formula & system & theory & result \\
\hline
second transition state in the aqueous cleavage of the Ge-Ge bond of GeH(GeH3)F-GeH3 (a cluster model of germanium) by F⁻ & 3 further explicit waters, etchant at 1 mol/L, associative path; at this point: Ge-O forms and Ge-Ge breaks & B3LYP-D4/C-PCM & Ge-Ge distance (bond to the leaving group) 3.339 Å; magnitude of the imaginary frequency 46 cm-1; Ge-O distance (forming bond) 2.874 Å; angle between the forming bond and the bond to the leaving group 107 degrees \\
intermediate in the aqueous cleavage of the Ge-Ge bond of GeF3-GeH3 (a cluster model of germanium) by OH⁻ & 3 further explicit waters, etchant at 1 mol/L, associative path; at this point: adduct & B3LYP-D4/C-PCM & Ge-Ge distance (bond to the leaving group) 2.436 Å; Ge-O distance (new bond) 1.817 Å; angle between the new bond and the bond to the leaving group 128 degrees \\
second transition state in the aqueous cleavage of the Ge-Ge bond of GeH2F-GeH3 (a cluster model of germanium) by HF & 3 further explicit waters, etchant at 1 mol/L, associative path; at this point: Ge-Ge breaks and H transfer & B3LYP-D4/C-PCM & Ge-Ge distance (bond to the leaving group) 3.726 Å; magnitude of the imaginary frequency 746 cm-1 \\
first intermediate in the aqueous cleavage of the Ge-Ge bond of GeH3-GeH3 (a cluster model of germanium) by F⁻ & 3 further explicit waters, etchant at 1 mol/L, direct path with no adduct; at this point: with the bond broken and a new group on the center & B3LYP-D4/C-PCM & Ge-Ge distance (bond to the leaving group) 3.572 Å; Ge-F distance (new bond) 1.869 Å; angle between the new bond and the bond to the leaving group 163 degrees \\